DFT results

Task: estimate the a collision-limit estimate on ωB97M-V//PBE0-D3(BJ) result for the gas-phase reaction MgPh2 → MgPh + Ph (remark: not checked against measurements).
Answer: log10 k∞ (s⁻¹), upper bound, 200 °C -15.5, log10 k∞ (s⁻¹), upper bound, 300 °C -9.4 and log10 k∞ (s⁻¹), upper bound, 400 °C -5.2

Q: What does a collision-limit estimate on PBE0-D3(BJ) give for the gas-phase reaction [Cu(iPr-fmd)]2 → 2 Cu(iPr-fmd) (iPr-fmd: N,N'-diisopropylformamidinato) (remark: not checked against measurements; the functionals disagree widely)?
A: The log10 k∞ (s⁻¹), upper bound, 200 °C is -29.6, the log10 k∞ (s⁻¹), upper bound, 300 °C is -20.8 and the log10 k∞ (s⁻¹), upper bound, 400 °C is -14.6.

Task: estimate the a collision-limit estimate on PBE0-D3(BJ) result for the gas-phase reaction NiCl2(SMe2) → NiCl2 + Me2S (remark: not checked against measurements).
Answer: log10 k∞ (s⁻¹), upper bound, 200 °C 4.5, log10 k∞ (s⁻¹), upper bound, 300 °C 6.6 and log10 k∞ (s⁻¹), upper bound, 400 °C 8.1

Q: What does a collision-limit estimate on PBE0-D3(BJ) give for the gas-phase reaction MoCl(OiPr)4 → MoCl(OiPr)3 + OiPr (remark: not checked against measurements)?
A: The log10 k∞ (s⁻¹), upper bound, 200 °C is -9.4, the log10 k∞ (s⁻¹), upper bound, 300 °C is -4.2 and the log10 k∞ (s⁻¹), upper bound, 400 °C is -0.6.

Q: What does a collision-limit estimate on PBE0-D3(BJ) give for the gas-phase reaction Y(SiH3)Cl2 → YCl2 + SiH3 (remark: not checked against measurements)?
A: The log10 k∞ (s⁻¹), upper bound, 200 °C is -8.7, the log10 k∞ (s⁻¹), upper bound, 300 °C is -4.2 and the log10 k∞ (s⁻¹), upper bound, 400 °C is -1.0.

Q: What does a collision-limit estimate on ωB97M-V//PBE0-D3(BJ) give for the gas-phase reaction WBr3 → WBr2 + Br (remark: not checked against measurements; a ground state's spin is unsure)?
A: The log10 k∞ (s⁻¹), upper bound, 200 °C is -22.1, the log10 k∞ (s⁻¹), upper bound, 300 °C is -15.2 and the log10 k∞ (s⁻¹), upper bound, 400 °C is -10.4.

Task: estimate the a collision-limit estimate on r²SCAN-D4//PBE0-D3(BJ) result for the gas-phase reaction Hf(NMe2) → Hf + NMe2 (remark: not checked against measurements; spin-orbit coupling is treated only roughly).
Answer: log10 k∞ (s⁻¹), upper bound, 200 °C -20.2, log10 k∞ (s⁻¹), upper bound, 300 °C -13.8 and log10 k∞ (s⁻¹), upper bound, 400 °C -9.3

Q: What does a collision-limit estimate on PBE0-D3(BJ) give for the gas-phase reaction Sr(guan)2 → Sr(guan) + guan (guan: N,N'-diisopropyl-2-dimethylamidoguanidinato) (remark: not checked against measurements)?
A: The log10 k∞ (s⁻¹), upper bound, 200 °C is -20.5, the log10 k∞ (s⁻¹), upper bound, 300 °C is -13.1 and the log10 k∞ (s⁻¹), upper bound, 400 °C is -8.0.

Q: What does a collision-limit estimate on r²SCAN-D4//PBE0-D3(BJ) give for the gas-phase reaction MoCp(allyl)(CO)2 → Mo(allyl)(CO)2 + Cp (remark: not checked against measurements; a ground state's spin is unsure)?
A: The log10 k∞ (s⁻¹), upper bound, 200 °C is -28.2, the log10 k∞ (s⁻¹), upper bound, 300 °C is -19.5 and the log10 k∞ (s⁻¹), upper bound, 400 °C is -13.4.

Task: estimate the a collision-limit estimate on PBE0-D3(BJ) result for the gas-phase reaction Se(OtBu)2 → Se(OtBu) + OtBu (remark: not checked against measurements).
Answer: log10 k∞ (s⁻¹), upper bound, 200 °C -5.4, log10 k∞ (s⁻¹), upper bound, 300 °C -0.8 and log10 k∞ (s⁻¹), upper bound, 400 °C 2.3

Q: What does a collision-limit estimate on ωB97M(2)//PBE0-D3(BJ) give for the gas-phase reaction SiMe(NMe2)3 → Si(NMe2)3 + Me (remark: not checked against measurements)?
A: The log10 k∞ (s⁻¹), upper bound, 200 °C is -24.1, the log10 k∞ (s⁻¹), upper bound, 300 °C is -16.5 and the log10 k∞ (s⁻¹), upper bound, 400 °C is -11.2.

Q: What does a collision-limit estimate on PBE0-D3(BJ) give for the gas-phase reaction CoCp(CO)(OH2) → CoCp(OH2) + CO (remark: not checked against measurements; a ground state's spin is unsure)?
A: The log10 k∞ (s⁻¹), upper bound, 200 °C is 0.9, the log10 k∞ (s⁻¹), upper bound, 300 °C is 3.8 and the log10 k∞ (s⁻¹), upper bound, 400 °C is 5.8.

Task: estimate the a collision-limit estimate on ωB97M-V//PBE0-D3(BJ) result for the gas-phase reaction Ti(iPr)(NMe2)3 → Ti(NMe2)3 + iPr (remark: not checked against measurements; unsure, as CCSD(T) disagrees).
Answer: log10 k∞ (s⁻¹), upper bound, 200 °C -4.8, log10 k∞ (s⁻¹), upper bound, 300 °C -0.6 and log10 k∞ (s⁻¹), upper bound, 400 °C 2.4

Task: estimate the a collision-limit estimate on r²SCAN-D4//PBE0-D3(BJ) result for the gas-phase reaction GaCp → Ga + Cp (remark: not checked against measurements).
Answer: log10 k∞ (s⁻¹), upper bound, 200 °C -20.7, log10 k∞ (s⁻¹), upper bound, 300 °C -14.0 and log10 k∞ (s⁻¹), upper bound, 400 °C -9.3

Q: What does a collision-limit estimate on ωB97M(2)//PBE0-D3(BJ) give for the gas-phase reaction TiCl4(thf) → TiCl4 + THF (thf: tetrahydrofuran) (remark: not checked against measurements)?
A: The log10 k∞ (s⁻¹), upper bound, 200 °C is 11.8 and the log10 k∞ (s⁻¹), upper bound, 300 °C is 12.9.

Task: estimate the a collision-limit estimate on ωB97M-V//PBE0-D3(BJ) result for the gas-phase reaction Sn(CH2SiMe3)Cl3 → SnCl3 + CH2SiMe3 (remark: not checked against measurements).
Answer: log10 k∞ (s⁻¹), upper bound, 200 °C -12.3, log10 k∞ (s⁻¹), upper bound, 300 °C -6.5 and log10 k∞ (s⁻¹), upper bound, 400 °C -2.5

Q: What does a collision-limit estimate on r²SCAN-D4//PBE0-D3(BJ) give for the gas-phase reaction Zn(SiH3)Cl → Zn(SiH3) + Cl (remark: not checked against measurements)?
A: The log10 k∞ (s⁻¹), upper bound, 200 °C is -32.5, the log10 k∞ (s⁻¹), upper bound, 300 °C is -23.8 and the log10 k∞ (s⁻¹), upper bound, 400 °C is -17.7.

Q: What does a collision-limit estimate on ωB97M(2)//PBE0-D3(BJ) give for the gas-phase reaction Ru(PhEt)(C4H6) → Ru(PhEt) + butadiene (C4H6: butadiene, PhEt: ethylbenzene) (remark: not checked against measurements; far from the other functionals)?
A: The log10 k∞ (s⁻¹), upper bound, 200 °C is -23.0, the log10 k∞ (s⁻¹), upper bound, 300 °C is -15.3 and the log10 k∞ (s⁻¹), upper bound, 400 °C is -9.9.

Q: What does a collision-limit estimate on ωB97M(2)//PBE0-D3(BJ) give for the gas-phase reaction TaCl4(OiPr) → TaCl3(OiPr) + Cl (remark: not checked against measurements)?
A: The log10 k∞ (s⁻¹), upper bound, 200 °C is -24.5, the log10 k∞ (s⁻¹), upper bound, 300 °C is -17.1 and the log10 k∞ (s⁻¹), upper bound, 400 °C is -12.0.

Task: estimate the a collision-limit estimate on ωB97M-V//PBE0-D3(BJ) result for the gas-phase reaction SiBr3 → SiBr2 + Br (remark: not checked against measurements).
Answer: log10 k∞ (s⁻¹), upper bound, 200 °C -4.9, log10 k∞ (s⁻¹), upper bound, 300 °C -1.2 and log10 k∞ (s⁻¹), upper bound, 400 °C 1.4

Q: What does a collision-limit estimate on r²SCAN-D4//PBE0-D3(BJ) give for the gas-phase reaction NbF5(py) → NbF5 + pyridine (py: pyridine) (remark: not checked against measurements)?
A: The log10 k∞ (s⁻¹), upper bound, 200 °C is 4.9, the log10 k∞ (s⁻¹), upper bound, 300 °C is 7.2 and the log10 k∞ (s⁻¹), upper bound, 400 °C is 8.8.

Q: What does a collision-limit estimate on ωB97M(2)//PBE0-D3(BJ) give for the gas-phase reaction AlF3(NMe3) → AlF3 + NMe3 (remark: not checked against measurements)?
A: The log10 k∞ (s⁻¹), upper bound, 200 °C is -2.6, the log10 k∞ (s⁻¹), upper bound, 300 °C is 1.0 and the log10 k∞ (s⁻¹), upper bound, 400 °C is 3.6.

Q: What does a collision-limit estimate on CCSD(T)//PBE0-D3(BJ) give for the gas-phase reaction GaH2(NMe2) → GaH2 + NMe2 (remark: not checked against measurements)?
A: The log10 k∞ (s⁻¹), upper bound, 200 °C is -19.5, the log10 k∞ (s⁻¹), upper bound, 300 °C is -12.8 and the log10 k∞ (s⁻¹), upper bound, 400 °C is -8.1.

Q: What does a collision-limit estimate on ωB97M(2)//PBE0-D3(BJ) give for the gas-phase reaction Ta(NtBu)(NEt2)3 → Ta(NtBu)(NEt2)2 + NEt2 (remark: not checked against measurements)?
A: The log10 k∞ (s⁻¹), upper bound, 200 °C is -21.7, the log10 k∞ (s⁻¹), upper bound, 300 °C is -14.2 and the log10 k∞ (s⁻¹), upper bound, 400 °C is -9.0.

Task: estimate the a collision-limit estimate on ωB97M(2)//PBE0-D3(BJ) result for the gas-phase reaction Co(SiH3)(CO)4 → Co(CO)4 + SiH3 (remark: not checked against measurements; far from the other functionals).
Answer: log10 k∞ (s⁻¹), upper bound, 200 °C -17.6, log10 k∞ (s⁻¹), upper bound, 300 °C -11.2 and log10 k∞ (s⁻¹), upper bound, 400 °C -6.7

Task: estimate the a collision-limit estimate on CCSD(T)//PBE0-D3(BJ) result for the gas-phase reaction [HfCl4]2 → 2 HfCl4 (remark: not checked against measurements; at the collision or kT/h limit).
Answer: log10 k∞ (s⁻¹), upper bound, 200 °C 13.0

Task: estimate the a collision-limit estimate on CCSD(T)//PBE0-D3(BJ) result for the gas-phase reaction TiH(NMe2)3 → Ti(NMe2)3 + H (remark: not checked against measurements).
Answer: log10 k∞ (s⁻¹), upper bound, 200 °C -16.3, log10 k∞ (s⁻¹), upper bound, 300 °C -10.5 and log10 k∞ (s⁻¹), upper bound, 400 °C -6.5

Task: estimate the a collision-limit estimate on r²SCAN-D4//PBE0-D3(BJ) result for the gas-phase reaction CoCl2(OH2) → CoCl2 + H2O (remark: not checked against measurements).
Answer: log10 k∞ (s⁻¹), upper bound, 200 °C 8.6, log10 k∞ (s⁻¹), upper bound, 300 °C 9.8 and log10 k∞ (s⁻¹), upper bound, 400 °C 10.7

Task: estimate the a collision-limit estimate on r²SCAN-D4//PBE0-D3(BJ) result for the gas-phase reaction ZrCl3(hmds) → ZrCl3 + hmds (hmds: bis(trimethylsilyl)amido) (remark: not checked against measurements).
Answer: log10 k∞ (s⁻¹), upper bound, 200 °C -26.7, log10 k∞ (s⁻¹), upper bound, 300 °C -18.4 and log10 k∞ (s⁻¹), upper bound, 400 °C -12.6

Q: What does a collision-limit estimate on ωB97M-V//PBE0-D3(BJ) give for the gas-phase reaction Ti(MeCp)(NEtMe)3 → Ti(MeCp)(NEtMe)2 + NEtMe (remark: not checked against measurements)?
A: The log10 k∞ (s⁻¹), upper bound, 200 °C is -7.4, the log10 k∞ (s⁻¹), upper bound, 300 °C is -2.4 and the log10 k∞ (s⁻¹), upper bound, 400 °C is 1.1.

Task: estimate the a collision-limit estimate on r²SCAN-D4//PBE0-D3(BJ) result for the gas-phase reaction SnMe(NMe2)3 → Sn(NMe2)3 + Me (remark: not checked against measurements).
Answer: log10 k∞ (s⁻¹), upper bound, 200 °C -5.3, log10 k∞ (s⁻¹), upper bound, 300 °C -1.2 and log10 k∞ (s⁻¹), upper bound, 400 °C 1.7

Task: estimate the a collision-limit estimate on CCSD(T)//PBE0-D3(BJ) result for the gas-phase reaction As(OEt)3 → As(OEt)2 + OEt (remark: not checked against measurements).
Answer: log10 k∞ (s⁻¹), upper bound, 200 °C -16.1, log10 k∞ (s⁻¹), upper bound, 300 °C -9.7 and log10 k∞ (s⁻¹), upper bound, 400 °C -5.2